Computed values

compound  symmetry  system  theory  E_vac − E_CBM [eV]  observed
monoclinic NaSbO2  C2/c, monoclinic  (001) face, 10.9 Å slab  TPSS  2.9  -
brookite TiO2  -  (010) face, 13.9 Å slab  optB88-vdW  5.6  TiO2 (rutile, P42/mnm): electron affinity 3.9 eV (approximate)